First-principles data

| compound | symmetry | system | method | remark | result |
|---|---|---|---|---|---|
| ordered NaSe0.75S0.25 | P3m1, trigonal | - | HSE | - | calculated bandgap energy 1.7 eV |
| ordered Mg0.75Zn0.25O(100) slab | Imm2, orthorhombic | 8.7 Å film | mBEEF | doubtful: it includes the strain energy of another functional's geometry | specific surface energy 1.2 J/m2 |